Relaxed structures from a DFT study of N on S's site at the S core of the 30° Shockley partial in ZnS (F-43m)

They can include metastable forms and reference structures, such as a clean host or a free molecule. Learned potentials proposed many of the starting structures, and made any amorphous part.

The defect in the dipole's cell (NS287Zn288, charge +1, net moment 2 μB), relaxed in r2SCAN:
576
Lattice="20.4859 -18.6917 0.9476 19.2474 18.6917 -1.1336 0 0 15.2456" pbc="T T T"
Zn 12.666 9.679 -0.455
Zn 25.896 9.757 -0.535
S 12.69 12.037 -0.459
S 25.89 12.064 -0.5
S 14.904 5.802 -0.394
S 21.551 5.831 -0.363
Zn 17.106 6.581 -0.359
Zn 23.73 6.634 -0.426
S 17.096 8.92 -0.397
S 23.709 8.951 -0.447
Zn 19.297 9.708 -0.395
S 19.31 12.042 -0.379
Zn 14.91 12.801 -0.389
Zn 21.513 12.839 -0.409
Zn 21.612 3.506 -0.276
S 21.549 15.167 -0.348
Zn 17.183 15.939 -0.305
S 17.45 -0.4 -0.053
S 24.02 -0.403 -0.073
Zn 13.052 0.345 -0.06
Zn 19.617 0.389 -0.081
Zn 26.15 0.439 -0.106
S 10.963 -0.569 0.03
S 22.002 -3.502 0.093
Zn 17.571 -2.728 0.096
Zn 24.196 -2.742 0.117
S 26.525 -6.602 0.243
S 15.399 -3.523 0.173
S 28.749 -3.445 0.221
Zn 28.735 -5.832 0.313
Zn 11.027 -2.835 0.332
S 13.268 -6.663 0.369
Zn 8.842 -5.851 0.535
Zn 30.99 -2.775 0.54
S 8.837 -3.558 0.604
S 35.444 -3.543 0.624
Zn 4.51 -2.717 0.737
S 31.182 -0.396 0.807
S 37.784 -0.41 0.757
Zn 35.617 0.388 0.801
S 4.618 -0.396 0.877
Zn 2.463 0.4 0.93
Zn 8.956 0.204 1.04
S 35.754 2.718 0.982
Zn 4.88 3.464 1.143
Zn 31.471 3.606 1.112
S 9.328 2.581 1.248
S 31.446 5.901 1.18
Zn 29.254 0.628 1.317
S 29.256 2.873 1.347
Zn 7.136 6.56 1.291
S 11.558 5.741 1.421
Zn 27.02 6.689 1.351
S 27.01 8.992 1.361
Zn 24.806 12.876 1.413
Zn 11.554 3.354 1.471
S 24.852 5.857 1.477
Zn 13.76 6.543 1.501
Zn 20.43 6.608 1.54
S 13.773 8.901 1.457
S 20.411 8.937 1.508
Zn 15.981 9.683 1.506
Zn 22.604 9.737 1.464
S 16.006 12.029 1.516
S 22.609 12.059 1.486
Zn 18.216 12.817 1.53
S 16.111 2.708 1.611
S 22.734 2.717 1.639
Zn 18.3 3.488 1.637
Zn 24.885 3.543 1.556
S 18.239 5.821 1.551
S 18.264 15.155 1.593
Zn 20.479 15.955 1.569
S 20.73 -0.4 1.84
S 27.322 -0.384 1.829
Zn 16.305 0.382 1.827
Zn 22.895 0.395 1.818
S 14.144 -0.414 1.879
S 23.115 -15.955 2.037
S 18.686 -3.505 2.012
S 25.354 -3.49 2.042
Zn 20.872 -2.732 1.99
Zn 18.72 -15.173 2.061
S 25.394 -12.869 2.143
S 18.767 -12.84 2.13
Zn 20.977 -12.057 2.108
S 20.987 -9.718 2.124
Zn 23.195 -8.95 2.134
S 23.184 -6.604 2.095
Zn 18.747 -5.836 2.094
Zn 25.39 -5.847 2.134
Zn 27.563 -2.753 2.089
Zn 14.265 -2.736 2.063
Zn 14.412 -12.038 2.213
S 27.628 -9.761 2.209
Zn 16.586 -8.938 2.169
S 16.555 -6.615 2.153
S 29.849 -6.614 2.234
S 12.118 -3.573 2.242
S 14.391 -9.728 2.256
Zn 29.836 -8.986 2.289
Zn 12.146 -5.873 2.27
N 7.676 -0.598 2.253
Zn 9.963 -8.928 2.386
S 9.944 -6.622 2.43
Zn 32.074 -5.883 2.389
S 32.113 -3.519 2.447
Zn 34.356 -2.768 2.533
Zn 7.773 -2.514 2.49
S 5.593 -3.511 2.613
S 34.491 -0.419 2.695
Zn 6.013 0.268 2.734
Zn 32.361 0.432 2.735
Zn 38.899 0.393 2.671
S 1.335 -0.398 2.812
Zn 34.704 3.529 2.899
S 6.015 2.651 3.025
S 32.488 2.742 3.001
Zn 30.348 6.688 3.1
Zn 8.258 3.359 3.164
S 8.248 5.752 3.197
S 28.142 5.93 3.246
Zn 28.118 3.643 3.265
Zn 10.45 6.549 3.305
S 10.458 8.918 3.258
Zn 25.899 9.769 3.275
S 25.889 12.079 3.31
S 12.757 2.675 3.42
S 14.911 5.805 3.416
S 21.553 5.833 3.448
Zn 23.732 6.639 3.385
S 17.101 8.924 3.414
S 23.713 8.957 3.364
Zn 12.669 9.684 3.353
Zn 19.303 9.712 3.415
S 12.692 12.041 3.351
S 19.316 12.047 3.431
Zn 14.912 12.804 3.421
Zn 21.52 12.846 3.397
S 26.007 2.747 3.468
Zn 14.951 3.46 3.495
Zn 21.611 3.507 3.535
Zn 17.111 6.585 3.45
S 21.561 15.175 3.463
Zn 17.186 15.94 3.505
S 10.766 -0.481 3.641
S 19.435 2.715 3.556
S 17.426 -0.397 3.746
S 24.02 -0.402 3.742
Zn 12.897 0.33 3.723
Zn 19.598 0.388 3.726
Zn 26.15 0.442 3.707
Zn 22.018 -15.175 3.939
S 22.004 -3.502 3.909
Zn 17.557 -2.725 3.905
Zn 24.198 -2.741 3.929
S 19.798 -15.963 3.958
S 22.071 -12.835 4.008
Zn 17.687 -12.05 4.043
Zn 24.289 -12.068 4.03
S 24.308 -9.719 4.041
Zn 19.885 -8.943 4.032
S 19.861 -6.608 4.003
S 26.526 -6.598 4.049
Zn 22.06 -5.842 3.995
S 15.379 -3.507 3.979
S 28.75 -3.444 4.032
S 15.48 -12.841 4.11
S 17.683 -9.722 4.071
Zn 26.522 -8.96 4.095
Zn 15.438 -5.83 4.057
Zn 28.737 -5.831 4.122
Zn 10.976 -2.703 4.119
Zn 13.283 -8.941 4.165
S 13.255 -6.63 4.173
S 11.076 -9.698 4.277
Zn 8.822 -5.785 4.323
Zn 30.991 -2.774 4.35
S 8.782 -3.473 4.371
S 35.446 -3.54 4.435
Zn 4.524 -2.71 4.521
S 4.675 -0.378 4.606
S 31.182 -0.395 4.618
S 37.787 -0.41 4.568
Zn 35.619 0.387 4.612
Zn 2.497 0.4 4.692
S 35.757 2.717 4.792
Zn 4.877 3.489 4.885
Zn 31.473 3.612 4.922
S 31.447 5.908 4.99
Zn 29.256 0.633 5.127
S 9.416 2.672 5.141
Zn 7.13 6.591 5.062
S 29.257 2.878 5.158
S 11.585 5.811 5.237
Zn 27.02 6.696 5.162
S 27.011 9 5.171
Zn 24.802 12.865 5.226
Zn 11.617 3.459 5.29
S 24.853 5.86 5.289
Zn 13.792 6.578 5.31
S 13.786 8.927 5.268
S 20.412 8.939 5.32
Zn 15.995 9.698 5.316
Zn 22.605 9.737 5.275
S 16.014 12.041 5.327
S 22.606 12.062 5.299
Zn 18.225 12.826 5.34
S 16.112 2.714 5.424
Zn 18.302 3.49 5.448
Zn 24.883 3.545 5.368
S 18.241 5.824 5.364
Zn 20.433 6.61 5.351
S 18.273 15.164 5.404
Zn 20.488 15.969 5.376
Zn 9.756 0.331 5.486
S 22.731 2.718 5.45
S 20.715 -0.398 5.649
S 27.325 -0.382 5.64
Zn 16.275 0.384 5.62
Zn 22.884 0.394 5.629
S 14.102 -0.394 5.652
S 23.122 -15.953 5.833
S 18.676 -3.5 5.821
Zn 20.865 -2.73 5.801
Zn 18.722 -15.174 5.869
S 18.77 -12.842 5.94
S 25.393 -12.849 5.928
Zn 20.98 -12.056 5.915
S 20.992 -9.718 5.935
Zn 23.199 -8.95 5.942
S 23.188 -6.604 5.906
Zn 18.743 -5.832 5.905
Zn 25.393 -5.845 5.943
S 25.358 -3.489 5.853
Zn 27.566 -2.751 5.9
Zn 14.243 -2.712 5.867
Zn 14.411 -12.023 6.024
S 27.628 -9.74 6.008
Zn 16.585 -8.93 5.98
S 16.549 -6.606 5.963
S 29.851 -6.607 6.045
S 12.079 -3.524 6.016
S 14.385 -9.71 6.065
Zn 29.84 -8.979 6.097
Zn 12.131 -5.833 6.069
Zn 9.96 -8.906 6.186
S 9.932 -6.594 6.215
Zn 32.077 -5.879 6.2
S 32.115 -3.515 6.258
Zn 34.357 -2.766 6.343
Zn 7.758 -2.701 6.335
S 5.566 -3.508 6.432
S 34.491 -0.417 6.506
Zn 5.686 0.444 6.543
Zn 32.36 0.434 6.545
Zn 38.918 0.392 6.473
S 1.367 -0.385 6.602
S 7.813 -0.389 6.555
Zn 34.705 3.531 6.706
S 32.488 2.744 6.81
S 5.957 2.764 6.823
Zn 8.212 3.498 6.945
Zn 30.348 6.697 6.907
S 8.229 5.845 6.994
Zn 28.118 3.646 7.075
S 28.143 5.933 7.056
Zn 10.454 6.575 7.125
S 10.461 8.938 7.073
Zn 25.899 9.767 7.088
S 25.892 12.079 7.123
S 12.785 2.716 7.24
S 14.921 5.825 7.232
Zn 23.731 6.638 7.197
S 17.105 8.932 7.226
S 23.713 8.958 7.176
Zn 12.675 9.693 7.167
Zn 19.307 9.717 7.227
S 12.696 12.049 7.164
S 19.317 12.051 7.244
Zn 14.916 12.809 7.233
Zn 21.519 12.849 7.212
S 26.008 2.748 7.277
Zn 14.982 3.488 7.315
Zn 21.607 3.505 7.347
S 21.552 5.832 7.26
Zn 17.122 6.595 7.264
S 21.557 15.18 7.278
Zn 17.188 15.944 7.315
S 19.431 2.713 7.369
S 24.02 -0.402 7.548
Zn 19.576 0.385 7.535
Zn 26.149 0.443 7.516
S 10.905 -0.418 7.561
S 17.395 -0.392 7.553
Zn 13.034 0.403 7.568
Zn 22.022 -15.174 7.738
S 22.004 -3.503 7.716
Zn 17.542 -2.72 7.714
Zn 24.198 -2.742 7.739
S 19.802 -15.963 7.766
S 22.075 -12.834 7.815
Zn 24.293 -12.067 7.831
S 24.311 -9.717 7.85
Zn 19.888 -8.944 7.841
S 19.863 -6.609 7.81
Zn 22.062 -5.843 7.804
S 15.357 -3.495 7.784
S 28.752 -3.441 7.843
S 15.482 -12.839 7.915
Zn 17.689 -12.05 7.852
S 17.686 -9.722 7.877
Zn 26.522 -8.953 7.903
S 26.528 -6.592 7.86
Zn 15.429 -5.821 7.864
Zn 28.739 -5.827 7.933
Zn 10.983 -2.705 7.921
Zn 13.276 -8.916 7.974
S 13.236 -6.598 7.977
S 11.073 -9.687 8.078
Zn 8.844 -5.837 8.151
S 8.826 -3.527 8.22
S 35.448 -3.536 8.247
Zn 30.993 -2.772 8.161
Zn 4.513 -2.701 8.35
S 31.183 -0.393 8.429
S 37.793 -0.406 8.37
Zn 35.622 0.389 8.419
S 4.623 -0.366 8.471
Zn 2.447 0.41 8.535
Zn 8.963 0.396 8.526
S 35.758 2.719 8.601
Zn 4.838 3.525 8.721
Zn 31.472 3.611 8.731
S 31.447 5.907 8.796
Zn 29.255 0.631 8.937
S 9.309 2.708 8.872
Zn 7.116 6.62 8.887
S 29.257 2.877 8.967
S 11.562 5.776 9.049
Zn 27.02 6.692 8.973
S 27.013 8.996 8.982
Zn 24.805 12.865 9.042
Zn 11.565 3.404 9.091
S 24.853 5.858 9.099
Zn 13.77 6.56 9.125
S 13.778 8.914 9.081
S 20.412 8.939 9.132
Zn 15.987 9.69 9.129
Zn 22.605 9.738 9.088
S 16.009 12.035 9.14
S 22.608 12.064 9.111
S 16.112 2.71 9.244
Zn 24.883 3.544 9.178
S 18.24 5.822 9.178
Zn 20.432 6.609 9.164
Zn 18.219 12.821 9.153
S 18.264 15.16 9.216
Zn 20.476 15.963 9.192
S 22.732 2.716 9.26
Zn 18.304 3.489 9.266
S 20.719 -0.401 9.446
S 27.324 -0.382 9.45
Zn 22.886 0.393 9.434
S 14.092 -0.394 9.523
Zn 16.277 0.381 9.456
S 18.676 -3.504 9.62
Zn 20.865 -2.733 9.607
S 23.099 -15.945 9.651
Zn 18.724 -15.173 9.677
S 18.772 -12.84 9.749
Zn 20.983 -12.057 9.725
S 20.993 -9.718 9.746
S 23.189 -6.604 9.717
Zn 18.744 -5.835 9.71
S 25.357 -3.489 9.664
Zn 27.566 -2.751 9.711
Zn 14.245 -2.721 9.692
S 25.382 -12.824 9.75
Zn 14.412 -12.029 9.828
S 27.625 -9.717 9.825
Zn 23.201 -8.95 9.754
Zn 16.587 -8.934 9.785
S 16.55 -6.61 9.76
Zn 25.393 -5.846 9.756
S 14.387 -9.716 9.858
Zn 29.84 -8.969 9.913
S 29.852 -6.6 9.858
Zn 12.128 -5.807 9.89
S 12.059 -3.48 9.862
Zn 9.968 -8.925 10.002
S 9.945 -6.616 10.044
Zn 32.078 -5.875 10.013
S 32.116 -3.512 10.07
S 5.58 -3.503 10.244
Zn 34.359 -2.764 10.155
Zn 7.787 -2.732 10.166
S 34.495 -0.415 10.315
Zn 38.892 0.396 10.29
S 1.333 -0.39 10.428
S 7.891 -0.403 10.385
Zn 5.721 0.415 10.395
Zn 32.363 0.434 10.355
Zn 34.706 3.53 10.517
S 5.935 2.746 10.633
S 32.488 2.744 10.62
Zn 30.348 6.682 10.719
Zn 8.173 3.497 10.75
S 8.218 5.842 10.803
Zn 28.118 3.64 10.886
S 28.142 5.926 10.867
Zn 10.447 6.565 10.938
S 10.457 8.93 10.884
Zn 25.896 9.756 10.899
S 25.887 12.066 10.935
S 12.739 2.663 11.042
S 14.902 5.8 11.042
Zn 23.731 6.635 11.008
S 17.097 8.921 11.037
S 23.709 8.953 10.987
Zn 12.671 9.688 10.979
Zn 19.298 9.709 11.039
S 12.693 12.044 10.976
Zn 14.912 12.805 11.045
Zn 21.514 12.842 11.025
S 26.006 2.745 11.088
Zn 14.946 3.457 11.125
S 21.552 5.831 11.072
Zn 17.105 6.581 11.075
S 19.311 12.044 11.055
S 21.55 15.173 11.087
Zn 17.183 15.942 11.129
S 19.438 2.713 11.181
Zn 21.612 3.506 11.159
Zn 19.606 0.386 11.34
Zn 26.148 0.44 11.327
S 17.435 -0.401 11.354
S 24.018 -0.404 11.358
Zn 12.99 0.359 11.448
S 22.002 -3.504 11.525
Zn 17.557 -2.729 11.52
S 19.792 -15.96 11.58
Zn 22.009 -15.168 11.561
S 22.071 -12.83 11.632
S 19.86 -6.61 11.619
Zn 22.06 -5.845 11.616
S 15.378 -3.516 11.585
Zn 24.196 -2.743 11.55
S 15.481 -12.839 11.724
Zn 17.689 -12.051 11.662
Zn 24.286 -12.058 11.66
S 17.683 -9.722 11.686
S 24.308 -9.711 11.668
Zn 26.522 -8.952 11.728
Zn 19.887 -8.945 11.652
S 26.527 -6.591 11.676
Zn 15.438 -5.839 11.67
Zn 28.738 -5.827 11.748
S 28.751 -3.44 11.655
Zn 13.282 -8.947 11.771
S 13.253 -6.635 11.763
S 11.077 -9.706 11.893
Zn 11.015 -2.812 11.859
Zn 8.842 -5.868 11.976
S 8.829 -3.563 12.049
Zn 30.993 -2.772 11.974
S 35.445 -3.539 12.059
Zn 4.508 -2.715 12.17
S 11.017 -0.549 12.203
S 31.184 -0.394 12.239
S 37.786 -0.407 12.191
Zn 35.618 0.389 12.235
S 4.598 -0.382 12.276
Zn 2.432 0.408 12.347
Zn 8.944 0.403 12.344
S 35.755 2.719 12.415
Zn 31.472 3.607 12.544
Zn 4.838 3.511 12.55
S 31.446 5.902 12.611
Zn 29.254 0.628 12.748
S 9.294 2.708 12.659
Zn 7.123 6.592 12.72
S 29.256 2.873 12.779
Zn 27.018 6.682 12.785
S 27.007 8.984 12.794
Zn 11.555 3.387 12.906
S 11.557 5.762 12.857
S 24.85 5.853 12.911
Zn 13.763 6.551 12.936
S 13.774 8.906 12.891
S 20.407 8.936 12.943
Zn 15.983 9.685 12.94
Zn 22.601 9.732 12.899
S 22.602 12.055 12.922
Zn 24.8 12.855 12.855
S 16.115 2.706 13.048
Zn 24.884 3.54 12.99
S 18.237 5.822 12.987
Zn 20.429 6.607 12.975
S 16.006 12.031 12.951
Zn 18.217 12.819 12.965
S 18.263 15.158 13.027
Zn 20.477 15.963 13.006
S 22.733 2.715 13.073
Zn 18.303 3.491 13.072
Zn 22.89 0.392 13.248
S 14.219 -0.428 13.324
S 20.724 -0.401 13.264
S 27.323 -0.384 13.261
Zn 16.36 0.383 13.266
S 18.68 -3.505 13.435
Zn 20.868 -2.733 13.419
S 23.094 -15.948 13.465
Zn 18.721 -15.172 13.496
Zn 20.981 -12.057 13.544
S 23.186 -6.606 13.531
Zn 18.743 -5.836 13.523
S 25.355 -3.491 13.476
Zn 14.287 -2.75 13.509
Zn 27.564 -2.753 13.523
S 18.769 -12.84 13.564
S 25.382 -12.836 13.567
Zn 14.411 -12.033 13.64
S 20.99 -9.718 13.559
S 27.625 -9.738 13.643
Zn 23.199 -8.953 13.574
Zn 16.584 -8.939 13.597
S 16.55 -6.614 13.576
Zn 25.391 -5.848 13.572
S 14.385 -9.721 13.673
Zn 29.838 -8.98 13.727
S 29.85 -6.609 13.671
Zn 12.163 -5.934 13.709
S 12.159 -3.644 13.693
Zn 9.963 -8.95 13.818
Zn 32.075 -5.881 13.825
S 9.95 -6.647 13.861
S 32.113 -3.517 13.882
Zn 34.356 -2.767 13.968
Zn 7.772 -2.722 13.98
S 5.569 -3.523 14.055
S 34.491 -0.418 14.129
Zn 38.901 0.393 14.108
S 7.813 -0.414 14.167
Zn 5.679 0.383 14.216
Zn 32.36 0.432 14.169
S 1.343 -0.391 14.253
Zn 34.703 3.53 14.331
S 5.936 2.722 14.448
S 32.487 2.742 14.434
Zn 30.347 6.678 14.534
Zn 8.194 3.415 14.6
S 8.226 5.786 14.627
Zn 28.118 3.638 14.699
S 28.141 5.924 14.68
S 10.455 8.913 14.695
S 12.755 2.66 14.844
Zn 10.443 6.543 14.752
S 26.007 2.744 14.901
Zn 14.95 3.46 14.93
S 19.437 2.714 14.991
S 19.797 -15.962 15.395
Zn 22.018 -15.175 15.385
S 22.073 -12.835 15.447
S 19.858 -6.609 15.433
Zn 22.058 -5.842 15.428
S 15.478 -12.84 15.538
Zn 17.685 -12.051 15.476
Zn 24.295 -12.078 15.485
S 17.68 -9.722 15.501
S 24.309 -9.726 15.484
Zn 26.522 -8.966 15.544
Zn 19.883 -8.944 15.464
Zn 15.444 -5.845 15.492
Zn 13.287 -8.968 15.601
S 11.076 -9.71 15.713
